Simulation summary

| Formula | Symmetry | Case | Theory | Remark | Hole eff. mass (directional harmonic avg.) [m_e] |
|---|---|---|---|---|---|
| orthorhombic K$_2$SI$_3$Br$_3$ | No. 42 | (001) biaxial strain, ε = +2.4% | PBEsol | doubtful | 0.741 |